Computed values

| Compound | Symmetry | Case | Method | Vibrational quantum of C for the lower of two modes orthogonal to the reaction coordinate (rigid host) [meV] | ħω of C (stiffer of two modes perpendicular to the path, fixed host) [meV] |
|---|---|---|---|---|---|
| RuSi | Pm-3m, No. 221 | diffusion of interstitial carbon, at the highest saddle for diffusion in three dimensions, C next to 3 Si and 2 Ru | r²SCAN | 99 | 103 |
| AuAl₂ | Fm-3m, No. 225 | diffusion of interstitial carbon, at the highest saddle for diffusion in three dimensions, C next to 2 Al and 1 Au | r²SCAN | 42 | 90 |